Calculated properties

| compound | case | theory | remark | point-defect segregation energy from bulk RuAl (negative if exothermic) [eV] |
|---|---|---|---|---|
| diffusion of the pair of substitutional Ti and a vacancy on Ru sites along the Σ5 (310)[001] symmetric tilt grain boundary in CsCl-type RuAl | - | r²SCAN | not checked against measurements; not relaxed in its magnetic state | -1.92 |
| diffusion of the interstitial H along the coincidence interface of RuAl(110) with Si-terminated 3C-SiC(111) | 13:20 heterointerface supercell, azimuthal angle 16.1°, misfit strain of 0.8% and -1.3% accommodated in SiC | RPBE | the same calculation in r2SCAN missed its lab check; an idealized interface | -0.68 |